Relaxed structures from a DFT study of Sc on Hf's site next to interstitial Cu in HfO2 (P21/c)

They can include metastable forms and reference structures, such as a clean host or a free molecule. Learned potentials proposed many of the starting structures, and made any amorphous part.

A periodic cell (CuHf47O96Sc), relaxed in HSE06:
145
Lattice="-4.2489 10.3633 -5.2169 4.2489 10.3633 5.2169 11.0918 -5.1816 -5.2374" pbc="T T T"
Hf 7.712 5.369 -8.898
O 6.164 6.52 -7.931
O 6.65 3.84 -7.746
O 6.65 9.03 -7.726
O 8.493 0.853 -7.043
O 8.471 6.032 -7.023
O 3.356 6.051 -7.023
O 8.48 11.227 -7.045
Hf 5.086 10.159 -6.759
Hf 5.076 4.954 -6.74
Hf 7.32 2.378 -6.328
Hf 2.198 7.583 -6.338
Hf 7.301 7.551 -6.312
O 3.92 3.45 -6.062
O 9.054 3.44 -6.055
O 9.032 -1.736 -6.038
O 9.029 8.633 -6.048
O -1.211 8.656 -6.023
O 3.921 8.653 -6.044
O 5.791 1.238 -5.372
O 10.858 1.241 -5.356
O 10.854 6.434 -5.353
O 0.63 6.465 -5.353
O 10.857 11.611 -5.358
O 10.81 -3.963 -5.298
O 5.722 6.445 -5.33
O 0.613 11.635 -5.339
O 5.739 11.62 -5.343
O 6.286 3.945 -5.164
O 1.104 9.129 -5.128
O 6.229 9.111 -5.119
O 8.06 1.728 -4.432
O 8.042 6.906 -4.428
O 2.92 6.981 -4.427
O -2.19 12.07 -4.379
O 2.929 12.09 -4.432
O 8.048 12.081 -4.434
Sc 4.791 2.789 -4.231
Hf 9.766 2.808 -4.152
Hf 9.762 7.981 -4.154
Hf 4.648 13.168 -4.15
Hf 9.764 13.163 -4.154
Hf 9.738 -2.376 -4.12
Hf -0.469 8.01 -4.149
Hf 4.673 8.006 -4.143
Hf -0.455 13.169 -4.143
Hf 6.866 0.231 -3.713
Hf 11.986 0.211 -3.711
Hf 6.861 5.383 -3.71
Hf 11.98 5.389 -3.711
Hf 1.771 5.506 -3.736
Hf 1.764 10.587 -3.709
Hf 6.881 10.578 -3.711
Hf 11.992 10.572 -3.721
Hf 6.871 15.754 -3.706
O 3.554 4.432 -3.498
O 8.588 -0.861 -3.428
O 8.602 4.32 -3.438
O -1.643 9.494 -3.409
O 3.489 9.514 -3.426
O 8.601 9.492 -3.434
O 3.476 14.672 -3.418
O 8.599 14.685 -3.439
Cu 2.354 2.91 -3.235
O 10.437 11.693 -2.754
O 5.329 1.325 -2.725
O 10.426 1.337 -2.743
O 0.188 6.522 -2.734
O 5.307 6.536 -2.726
O 10.421 6.518 -2.742
O 0.192 11.7 -2.728
O 5.316 11.701 -2.732
O 5.302 16.88 -2.739
O 5.785 -1.331 -2.52
O 0.709 3.807 -2.496
O 10.902 3.846 -2.514
O 5.819 3.876 -2.495
O 0.677 9.032 -2.51
O 5.793 9.039 -2.507
O 10.911 9.026 -2.516
O 0.674 14.206 -2.507
O 5.786 14.21 -2.509
O 2.478 0.874 -1.798
O 7.633 0.886 -1.825
O 12.715 6.035 -1.813
O 2.499 6.064 -1.828
O 7.624 6.061 -1.824
O 2.504 11.24 -1.814
O 7.633 11.234 -1.837
O 2.505 16.414 -1.816
Hf 4.226 -0.195 -1.545
Hf -0.899 4.961 -1.526
Hf 4.233 4.969 -1.549
Hf 9.33 4.967 -1.542
Hf -0.889 10.148 -1.525
Hf 9.35 10.145 -1.541
Hf 4.22 10.153 -1.535
Hf -0.894 15.325 -1.529
Hf 4.223 15.332 -1.537
Hf 6.432 2.383 -1.122
Hf 11.548 2.373 -1.105
Hf 1.322 7.561 -1.09
Hf 6.446 7.555 -1.103
Hf 11.55 7.554 -1.1
Hf 1.323 12.739 -1.093
Hf 6.474 12.733 -1.118
Hf 1.331 17.916 -1.09
Hf 1.257 2.328 -0.97
O 13.269 3.44 -0.825
O 3.015 3.454 -0.828
O 8.161 3.464 -0.818
O 3.041 8.646 -0.814
O 8.156 8.653 -0.814
O 3.048 13.822 -0.805
O 4.872 6.435 -0.13
O 9.984 6.433 -0.13
O 4.882 11.625 -0.111
O 0.227 3.907 0.128
O 5.339 3.927 0.1
O 10.471 3.921 0.098
O 0.25 9.105 0.11
O 5.345 9.102 0.102
O 10.467 9.098 0.097
O 0.247 14.283 0.109
O 5.362 14.315 0.112
O 0.242 19.456 0.107
O 7.252 11.981 0.744
O 2.068 6.894 0.792
O 7.181 6.896 0.784
O 12.277 6.913 0.802
O 2.065 12.077 0.799
O 2.077 17.26 0.797
Hf 3.78 7.975 1.073
Hf 8.898 7.988 1.069
Hf 3.774 13.15 1.072
Hf 6.008 5.396 1.509
Hf 5.981 10.541 1.525
O 2.612 4.308 1.795
O 2.603 9.478 1.805
O 7.703 9.469 1.814
O 2.633 14.67 1.807
O 4.442 6.507 2.484
O 4.388 11.665 2.526
O 4.914 9.013 2.712
Hf 3.338 10.129 3.694

A periodic cell (CuHf47O96Sc, charge -1, net moment 1 μB), relaxed in HSE06:
145
Lattice="-4.2489 10.3633 -5.2169 4.2489 10.3633 5.2169 11.0918 -5.1816 -5.2374" pbc="T T T"
Hf 7.727 5.397 -8.929
O 6.169 6.52 -7.936
O 6.654 3.846 -7.754
O 6.653 9.027 -7.726
O 8.474 0.876 -7.058
O 8.479 6.044 -7.039
O 3.361 6.054 -7.029
O 8.48 11.225 -7.048
Hf 5.086 10.151 -6.763
Hf 5.084 4.956 -6.748
Hf 7.321 2.39 -6.339
Hf 7.301 7.549 -6.317
Hf 2.194 7.569 -6.327
O 3.927 3.46 -6.068
O 9.055 3.452 -6.055
O 9.01 -1.73 -6.03
O -1.181 8.603 -6.03
O 9.024 8.636 -6.049
O 3.914 8.651 -6.038
O 5.817 1.236 -5.383
O 10.857 6.44 -5.355
O 10.857 11.613 -5.366
O 10.813 -3.948 -5.304
O 10.857 1.259 -5.35
O 0.628 6.449 -5.338
O 5.722 6.444 -5.334
O 0.62 11.631 -5.338
O 5.738 11.617 -5.35
O 6.29 3.949 -5.167
O 1.109 9.123 -5.117
O 6.223 9.103 -5.123
O 8.066 1.729 -4.433
O 8.045 6.898 -4.437
O 2.923 6.957 -4.421
O -2.188 12.09 -4.399
O 2.937 12.085 -4.436
O 8.05 12.075 -4.447
Sc 4.802 2.771 -4.249
Hf 9.769 2.812 -4.151
Hf 9.763 7.98 -4.156
Hf 4.651 13.168 -4.15
Hf 9.765 13.165 -4.159
Hf 9.757 -2.382 -4.134
Hf -0.47 8.005 -4.141
Hf 4.663 8.001 -4.141
Hf -0.466 13.166 -4.146
Hf 6.873 0.227 -3.713
Hf 11.988 0.213 -3.719
Hf 6.859 5.385 -3.709
Hf 11.99 5.397 -3.706
Hf 1.751 5.484 -3.705
Hf 1.766 10.589 -3.703
Hf 6.881 10.575 -3.726
Hf 11.99 10.573 -3.725
Hf 6.869 15.757 -3.706
O 3.526 4.392 -3.476
O 8.593 -0.864 -3.428
Cu 2.387 2.832 -3.356
O 8.596 4.321 -3.435
O -1.634 9.505 -3.421
O 3.488 9.508 -3.418
O 8.594 9.479 -3.438
O 3.476 14.665 -3.415
O 8.596 14.683 -3.442
O 10.422 11.696 -2.762
O 5.331 1.318 -2.723
O 10.426 1.333 -2.746
O 5.305 6.534 -2.73
O 10.412 6.519 -2.743
O 0.185 6.554 -2.721
O 0.199 11.703 -2.726
O 5.32 11.696 -2.738
O 5.299 16.876 -2.731
O 5.801 -1.343 -2.514
O 10.891 3.843 -2.514
O 0.602 3.92 -2.467
O 5.823 3.875 -2.497
O 0.683 9.049 -2.501
O 5.794 9.038 -2.506
O 10.899 9.026 -2.512
O 0.677 14.207 -2.502
O 5.789 14.208 -2.511
O 7.65 11.243 -1.889
O 7.638 0.887 -1.827
O 12.686 6.018 -1.795
O 2.507 6.073 -1.82
O 7.622 6.069 -1.823
O 2.516 11.248 -1.815
O 2.502 16.4 -1.813
O 2.445 0.754 -1.713
Hf 4.226 -0.214 -1.535
Hf -0.926 4.971 -1.506
Hf 4.236 4.964 -1.547
Hf 9.328 4.968 -1.542
Hf 9.347 10.147 -1.544
Hf -0.884 10.157 -1.528
Hf 4.23 10.157 -1.522
Hf -0.892 15.324 -1.532
Hf 4.225 15.322 -1.529
Hf 1.283 2.362 -1.069
Hf 6.43 2.379 -1.122
Hf 11.551 2.371 -1.11
Hf 1.325 7.569 -1.085
Hf 6.441 7.564 -1.093
Hf 11.542 7.551 -1.095
Hf 1.341 12.743 -1.08
Hf 6.49 12.716 -1.125
Hf 1.334 17.917 -1.097
O 13.263 3.435 -0.821
O 3.034 3.466 -0.82
O 8.159 3.466 -0.817
O 3.041 8.659 -0.806
O 8.152 8.66 -0.808
O 3.06 13.825 -0.79
O 4.875 6.438 -0.129
O 9.979 6.431 -0.126
O 4.89 11.64 -0.118
O 0.22 3.92 0.13
O 5.349 3.926 0.1
O 10.469 3.921 0.097
O 0.25 9.113 0.114
O 5.344 9.121 0.108
O 10.461 9.098 0.103
O 0.239 14.283 0.107
O 5.385 14.31 0.116
O 0.247 19.459 0.106
O 7.363 11.884 0.633
O 2.074 6.895 0.792
O 7.182 6.894 0.789
O 12.278 6.912 0.804
O 2.075 12.072 0.803
O 2.068 17.267 0.801
Hf 3.79 7.993 1.08
Hf 8.892 7.997 1.081
Hf 3.814 13.152 1.107
Hf 6.007 5.392 1.511
Hf 5.993 10.606 1.567
O 2.616 4.313 1.796
O 2.588 9.465 1.816
O 7.711 9.465 1.829
O 2.597 14.666 1.806
O 4.445 6.505 2.481
O 4.282 11.642 2.554
O 4.905 9.008 2.715
Hf 3.343 10.137 3.709
